We ran HSE06 hybrid DFT on Mo$_2$WNi$_3$P$_3$ (Amm2) and found that its computed energy gap is 0.0 eV. We ran HSE06 hybrid DFT on a (100) slab of tricobalt boride (Co$_3$B) (Pnma) (7.6 Å film) and found that its computed energy gap is 0.0 eV. In experiments on bulk Co3B (Pnma), the band gap is 0 eV (a metal, no gap). When La3Ni4In2 (C2/m) is calculated with r2SCAN meta-GGA, the computed energy gap is 0.0 eV. When the (100) surface of Cs2ReFBr5 (I4mm) (3.7 Å film) is calculated with HISS (remark: not the ground state), the computed energy gap is 3.8 eV. When the (110) MgPb$_4$Se$_5$ surface (C2/m) (12.0 Å film) is calculated with r2SCAN meta-GGA, the computed energy gap is 1.5 eV. We ran HSE06 hybrid DFT on the (001) surface of LiYF4 (I41/a) (5.3 Å film) and found that its computed energy gap is 8.9 eV. Experiment gives bulk LiYF4 (I41/a) an optical gap of 10.7 eV (single crystal, reflection spectra). When the (10$\bar{1}$0) Ti$_2$CSb surface (P6$_3$/mmc) (11.1 Å film) is calculated with r2SCAN meta-GGA, the computed energy gap is 0.0 eV. We ran r2SCAN meta-GGA on Nb2Pt (I4/mcm) and found that its computed energy gap is 0.0 eV. When Nb2Pt (P42/mnm) is measured, the band gap is 0 eV (a metal, no gap). We ran HSE06 hybrid DFT on the (100) MgLaRhGe$_2$ surface (I$\bar{4}$m2) (6.2 Å film) and found that its computed energy gap is 0.0 eV. We ran HSE06 hybrid DFT on Hf3Zr2TiAg6 (Cmm2) and found that its computed energy gap is 0.0 eV. When a film, in (100) orientation, of Fe$_2$CoPdNi$_2$ (about 11 Å thick (on the ordered crystal's own axes), with Mn for the outermost Ni) is calculated with DFT (PBEsol), the computed energy gap is 0.0 eV. When a film, in (001) orientation, of lithium ytterbium oxide (LiYbO$_2$) (about 7 Å thick, with Y for the outermost Yb) is calculated with HSE06 hybrid DFT, the computed energy gap is 0.0 eV.